Computed values

Q: What does SCAN give for Zr2CuAuIn2 (space group P-4m2) (remark: doubtful: it includes the strain energy of another functional's geometry)?
A: The formation energy referenced to the F-43m phases of ZrAuIn and ZrCuIn is 13.47 meV atom⁻¹.

Q: What does PET-OMat-S (machine-learned potential) give for a neutral Ge-on-Si antisite defect (Ge_Si) (site 1 of 2) in Ge3 Si2 (space group I-4m2) (30-atom cell, Si-rich)?
A: The defect formation enthalpy ΔH_f is -0.07 eV.

Task: estimate the DFT-PBEsol result for the neutral Cd self-interstitial (Cd_i) in Cd1 Pb5 S3 Se3 (space group Pmm2) (24-atom cell, from the pure elements).
Answer: defect formation enthalpy ΔH_f 1.65 eV

Q: What does DFT-PBEsol give for the (100) surface of MgLa2Y (space group I-4m2) (9.9 Å film)?
A: The γ_surf is 0.89 J/m^2.

Q: What does DFT-HSE06 give for In substituting for Al (site 1 of 7) in GaAl7N7As (space group Pm) (1 in 14)?
A: The calculated maximum gap around the Fermi energy is 0.434 eV and the calculated occupied-unoccupied gap is 0.434 eV.

Task: estimate the vdW-DF2 result for a substitutional Si impurity at the C site (Si_C) in C1 V3 Zr3 (space group Fd-3m) (1 in 4).
Answer: electronic DOS in a window of about ±0.4 eV centered on the Fermi energy 1.259 states/eV per atom

Q: What does DFT-PBEsol give for a substitutional Cd impurity at the Ni site (Cd_Ni) in B20 nickel monosilicide (space group P213) (1 in 16) (remark: doubtful: the average over energy may be far from the value at the Fermi level itself, and can even change the other way)?
A: The electronic DOS in a window of about ±0.4 eV centered on the Fermi energy is 0.424 states/eV per atom.

Task: estimate the DFT-PBEsol result for a substitutional Nb impurity at the Ga site (Nb_Ga) in wurtzite gallium(III) phosphide (space group P63mc) (1 in 18).
Answer: substitution energy 1.91 eV

Task: estimate the DFT-r2SCAN result for a (010)-cut slab of gadolinium monosilicide (about 8 Å thick, with Zr for the outermost Gd).
Answer: work function Φ 4.09 eV

Q: What does DFT-r2SCAN give for a (10-10)-oriented surface of Nb1 Si1 Ti1 (space group P-62m) (11.7 Å film)?
A: The work function Φ is 4.07 eV.

Q: What does DFT-r2SCAN give for a substitutional Te impurity at the Sn site (Te_Sn) in rocksalt tin(II) selenide (space group Fm-3m) (1 in 16)?
A: The lattice parameter a is 6.020 Å, the avg. dopant–NN distance (6 neighbors) is 3.136 Å and the relative change in mean atomic volume is -0.095 %.

Task: estimate the DFT (LDA) result for a substitutional Sb impurity at the S site (Sb_S) (site 3 of 3) in Mg2 Pb2 S3 Se1 (space group Pm) (1 in 12).
Answer: substitution energy 2.89 eV

Q: What does DFT-r2SCAN give for a neutral Al-on-B antisite defect (Al_B) (site 4 of 4) in Al1 As2 B4 P3 (space group R3m) (70-atom cell)?
A: The avg. 1NN radial relaxation around the defect (+ outward, − inward) is 0.272 Å and the largest displacement of a host atom is 0.481 Å.

Q: What does DFT (LDA) give for Cl1 Cu6 O8 Y1 (space group Fm-3m)?
A: The electronic DOS in a window of about ±0.4 eV centered on the Fermi energy is 0.470 states/eV per atom.

Task: estimate the PBEsol+DMFT result for a substitutional Fe impurity at the Mn site (Fe_Mn) in Al1 Co4 Ge1 Mn2 (space group R-3m) (1 in 8).
Answer: maximum long-time d-shell magnetic moment in the paramagnetic phase 3.315 μ_B and max. d-shell μ_inst 3.516 μ_B

Q: What does rMS-RPBEl give for a (10-11)-oriented surface of Al1 Ca4 Zn2 (space group R-3m) (8.7 Å film)?
A: The work function Φ is 2.41 eV.

Task: estimate the DFT-r2SCAN result for Ge1 Rh4 Sb3 Sr2 (space group P-4m2).
Answer: electronic DOS in a window of about ±0.4 eV centered on the Fermi energy 0.599 states/eV per atom

Q: What does DFT-r2SCAN give for a substitutional Fe impurity at the Mn site (Fe_Mn) in Mn1 Se4 Y2 (space group I41/amd) (1 in 4)?
A: The substitution energy is 1.62 eV.

Task: estimate the DFT-HSE06 result for Pd3NiGa4 (space group R3).
Answer: electronic DOS in a window of about ±0.4 eV centered on the Fermi energy 0.242 states/eV per atom

Task: estimate the DFT-HSE06 result for the (10-10) surface of Sc3NiAl5 (space group P-62m) (11.6 Å film).
Answer: work function Φ 3.82 eV

Task: estimate the r2SCAN0 result for Zr8Pd5Pt3Sn2Ge2Si4 (space group Cm).
Answer: formation energy referenced to the Pm phases of Zr4Pt4SnGeSi2 and Zr4Pd4SnGeSi2 -0.865 meV atom⁻¹

Q: What does PET-OMat-S (machine-learned potential) give for alpha-rubidium azide (space group I4/mcm)?
A: The E_form is -0.23 eV atom⁻¹.
When it is measured, the formation enthalpy is -0.42 kJ/mol, or -0.0011 eV/atom (298 K).

Task: estimate the HISS result for a neutral N vacancy (V_N) (next to 2 Hf, 2 Ti and 2 Zr) in Hf3 N8 Ti2 Zr3 (space group Cm) (48-atom cell).
Answer: electronic DOS in a window of about ±0.4 eV centered on the Fermi energy 0.289 states/eV per atom

Task: estimate the DFT-HSE06 result for a (1 0 0)-oriented surface of Nb7 Ru1 (space group I4/mmm) (4.6 Å film).
Answer: electronic DOS in a window of about ±0.2 eV centered on the Fermi energy 1.010 states/eV per atom